RS-DDH predicts that F in R-3m (at 6 GPa) has a calculated band gap of 8.50 eV.
PBEsol gives SnInSb in P63mc, No. 186 (-2.4% uniaxial strain parallel to [0001]) a lowest optical phonon at the zone centre (negative if imaginary) of 51.07 cm⁻¹.
HSE06 predicts that PtCd2O4 in Pbam, No. 55 has a volume of 12.2 Å³/atom.
HSE12s predicts that B2S3 in Cmc21, No. 36 (+0.5% uniaxial strain parallel to [100]) has a calculated smallest direct gap of 3.162 eV.
PET-OMat-S (machine-learned potential) predicts that Ga4PAs3 in Amm2, No. 38 has an energy of formation of -0.35 eV/atom.
HSE06 gives Sc2CrAuC in P4/mmm (at 4 GPa) a net moment of 0.51 μB/atom.
PBEsol gives InHg2AgTe2Se2 in Fmm2, No. 42 a volume of 30.8 Å³/atom.
OFR2 predicts that MoAlB4 in P6/mmm (-2.4% uniaxial strain along [1-100]) has a volume of 8.5 Å³/atom.